Computed values

Task: estimate the r2SCAN+rVV10//rev-vdW-DF2 result for SiBr2CH3 adsorbed on Mo/Si-terminated tetragonal MoSi2(110) (remark: the same calculation in rev-vdW-DF2 missed its lab check).
Answer: E_f (vs. CH4(g), SiH4(g), HBr(g), H2(g)) -3.32 eV

Q: What does HISS give for a vacant As site close to the coherent, pseudomorphic In0.5Al0.5As/In0.5Ga0.5As(001) interface (9.5 Å into the In0.5Ga0.5As from interface 2, at a site bonded to 2 Ga + 2 In, Fermi level at the VBM of In0.5Ga0.5As, against grey As) (remark: one site in one model; not converged with the cell's size; not checked against measurements)?
A: The defect formation energy in charge state -1 is 4.24 eV.

Task: estimate the RPBE//rev-vdW-DF2 result for SiH2SiH2 on Si-terminated Mo3Si(110) with 17.7 F atoms per nm² preadsorbed (slab area 1.35 × 10⁻¹⁴ cm² per cell) (remark: the same calculation in rev-vdW-DF2 missed its lab check on clean surfaces; the surface itself rearranges; only a state on top of the layer, and a chemisorbed one may have been missed).
Answer: formation energy referenced to gas-phase SiH4 and H2 2.19 eV

Task: estimate the HSE result for O_i point defect near the interface of a-ZrO2 on a-Al2O3 (3.2 Å inside a-ZrO2 from interface 2, coordinated by 2 O (q = +2) or 3 Zr (q = -2), E_F = E_V of a-ZrO2, O2 molecule reference) (remark: one site in one model; its depth differs with its charge; not checked against measurements).
Answer: defect formation energy in charge state +2 -1.53 eV

Q: What does r2SCAN+rVV10//rev-vdW-DF2 give for SiH3SiHSiH3 adsorbed on Si-terminated PtSi(011) (axes b < a < c) precovered with 3.8 CH3 per nm² (1.58 nm² cell) (remark: the same calculation in rev-vdW-DF2 missed its lab check on clean surfaces)?
A: The formation energy referenced to gas-phase SiH4 and H2 is -1.18 eV and the ΔE_ads relative to the clean surface (positive = weaker adsorption) is 0.10 eV.

Task: estimate the RPBE//rev-vdW-DF2 result for OH adsorbed on Ir(211) precovered with 1.8 CH2CHCH2 per nm² (1.09 nm² cell) (remark: the same calculation in rev-vdW-DF2 missed its lab check on clean surfaces).
Answer: formation energy referenced to gas-phase H2O and H2 -0.14 eV and ΔE_ads relative to the clean surface (positive = weaker adsorption) 0.15 eV

Q: What does optB88-vdW//rev-vdW-DF2 give for Ni(tmeda) adsorbed on Al-terminated Ni2Al3(10-11) (tmeda: tetramethylethylenediamine) (remark: the same calculation in rev-vdW-DF2 missed its lab check)?
A: The formation energy (reference phases: Ni(s), CH4(g), NH3(g), H2(g)) is 3.67 eV.

Q: What does HSE give for interstitial C near the interface of nitrided SiO2 on the polar faces of 4H-SiC (0.6 Å into the amorphous SiO2 from interface 2, the C face, (000-1), of 4H-SiC against nitrided SiO2, bonded to 1 C + 1 O at charge +2, bonded to 1 C + 1 O + 1 Si at charge -2, Fermi level at the VBM of 4H-SiC, against graphite) (remark: one site in one model; not checked against measurements)?
A: The defect formation energy in charge state +2 is 1.64 eV.

Q: What does RPBE//rev-vdW-DF2 give for Zr(CH3)Cp adsorbed on Al-terminated D023-ZrAl3(110) (remark: the same calculation in rev-vdW-DF2 missed its lab check)?
A: The ΔE_f (vs. Zr(s), CH4(g), H2(g)) is 5.28 eV.

Q: What does optB88-vdW//rev-vdW-DF2 give for Ru(CO)2 adsorbed on Ru/Si-terminated CsCl-type RuSi(110) precovered with 8.2 SiCl per nm² (slab area 0.97 × 10⁻¹⁴ cm² per cell) (remark: the same calculation in rev-vdW-DF2 missed its lab check on clean surfaces; the surface itself rearranges; the layer rearranges into a higher form than its reference, and a lower one may exist; the layer has a lower arrangement that the search missed; the search may have missed a lower arrangement of the layer; the layer is metastable)?
A: The formation energy (reference phases: Ru(s), CH4(g), H2O(g), H2(g)) is 3.29 eV and the ΔE_ads relative to the clean surface (positive = weaker adsorption) is 0.36 eV.

Task: estimate the optB88-vdW//rev-vdW-DF2 result for CH2* on Mo(110) with C5H5 preadsorbed at 2.3 nm⁻² (slab area 1.75 × 10⁻¹⁴ cm² per cell) (remark: the same calculation in rev-vdW-DF2 missed its lab check on clean surfaces).
Answer: formation energy referenced to gas-phase CH4 and H2 0.25 eV

Task: estimate the RPBE//rev-vdW-DF2 result for SiI3N(C(CH3)(NCH(CH3)2))(CH(CH3)2) adsorbed on Ni/Si-terminated NiSi(010) (axes b < a < c) (remark: the same calculation in rev-vdW-DF2 missed its lab check; the surface itself rearranges; a lower, chelated state may have been missed; may include a sideways shift of the top layer, which this method favours).
Answer: ΔE_f (references: CH4(g), NH3(g), SiH4(g), HI(g), H2(g)) 6.90 eV

Task: estimate the r²SCAN result for an O vacancy near the interface of Hf0.5Zr0.5O2/SiO2 on Si(001) (1.0 Å into the amorphous SiO2 from interface 4, the lower (001) face of Si against SiO2, at a site bonded to 2 Si, Fermi level at the VBM of Si, against O2 molecules) (remark: one site in one model; not checked against measurements).
Answer: defect formation energy in charge state +1 6.42 eV and defect formation energy in charge state 0 5.05 eV

Q: What does HSE give for interstitial Cl in amorphous In-Ga-Zn oxide (In:Ga:Zn = 4:1:1) (mean over sites, Fermi level at the conduction band minimum, against ½Cl2) (remark: a learned potential made the glass; not checked against measurements)?
A: The formation energy in charge state -1 is -0.56 eV.

Q: What does optB88-vdW//rev-vdW-DF2 give for Al(N(CH3)2)Cl bound to the mixed Al–Ru termination of RuAl(110) (remark: the same calculation in rev-vdW-DF2 missed its lab check)?
A: The formation energy relative to Al(s), CH4(g), NH3(g), HCl(g) and H2(g) is -1.87 eV.

Task: estimate the optB88-vdW//rev-vdW-DF2 result for CH3CC/RhSi(011) (MnP-type, b < a < c setting, Si-terminated) with 15.2 Si/nm² preadsorbed (slab area 1.58 × 10⁻¹⁴ cm² per cell) (remark: the same calculation in rev-vdW-DF2 missed its lab check on clean surfaces).
Answer: formation energy referenced to gas-phase CH4 and H2 3.29 eV and ΔE_ads relative to the clean surface (positive = weaker adsorption) -0.37 eV

Task: estimate the RPBE//rev-vdW-DF2 result for COOH on the Al/Cu-terminated (101) facet of the θ phase of CuAl2 (remark: the same calculation in rev-vdW-DF2 missed its lab check).
Answer: formation energy relative to H2O(g), CH4(g) and H2(g) 2.02 eV

Task: estimate the HSE result for an As vacancy near the interface of pseudomorphic In0.5Ga0.5As on InP(001) (0.8 Å into the In0.5Ga0.5As from interface 1, at a site bonded to 1 Ga + 3 In, Fermi level at the VBM of In0.5Ga0.5As, against grey As) (remark: one site in one model; not checked against measurements).
Answer: defect formation energy in charge state +3 2.74 eV, defect formation energy in charge state +2 2.70 eV, defect formation energy in charge state +1 2.20 eV, defect formation energy in charge state 0 2.89 eV and defect formation energy in charge state -1 3.45 eV

Task: estimate the rev-vdW-DF2 result for N(CH3)2 adsorbed on Al/Rh-terminated RhAl(110) precovered with 4.0 Cl per nm² (1.01 nm² cell) (remark: this method missed its lab check on clean surfaces; the layer rearranges into a higher form than its reference, and a lower one may exist).
Answer: formation energy relative to CH4(g), NH3(g) and H2(g) 1.49 eV and ΔE_ads relative to the clean surface (positive = weaker adsorption) 0.14 eV

Task: estimate the HSE result for near-interface Al_Hf in an a-HfO2/a-InGaZn4O7 stack (1.0 Å into the amorphous HfO2 from interface 1, at a site bonded to 5 O, Fermi level at the VBM of amorphous InGaZn4O7, against fcc Al and hcp Hf) (remark: one site in one model; a hybrid's energy for a metal is a doubtful reference; not checked against measurements).
Answer: defect formation energy in charge state 0 3.56 eV and defect formation energy in charge state -1 4.60 eV

Q: What does HISS give for V_O near the a-La2O3/a-HfO2 interface (5.7 Å into the a-La2O3 layer from interface 1, bonded to 4 La, E_F at E_V(a-La2O3), reference: O2 molecules) (remark: one site in one model; includes a wider rearrangement of the stack; not converged with the cell's size; not checked against measurements)?
A: The defect formation energy in charge state -2 is 16.11 eV.

Q: What does HISS give for V_O defect in the interface region of GeO2 on Ge(001) (a-GeO2, 0.4 Å from interface 1, 2-Ge-bonded site, E_F at Ge VBM, chemical potential from the O2 molecule) (remark: one site in one model; not converged with the cell's size; not checked against measurements)?
A: The defect formation energy in charge state +2 is 3.91 eV.

Task: estimate the rev-vdW-DF2 result for the CHCHCCHCHCHCC adsorbate on Rh(100) (remark: this method missed its lab check).
Answer: formation energy referenced to gas-phase CH4 and H2 6.78 eV

Q: What does RPBE//rev-vdW-DF2 give for Hf/N-terminated HfN(100) with adsorbed HfHF (remark: the same calculation in rev-vdW-DF2 missed its lab check)?
A: The reaction energy for formation from Hf(s) and HF(g) is -1.52 eV.